First-principles data

Q: What does MACE-MPA-0 (machine-learned potential) give for HfNb2O8Zr (Amm2) (remark: without LO-TO splitting)?
A: The highest Γ-point phonon frequency is 635 cm⁻¹.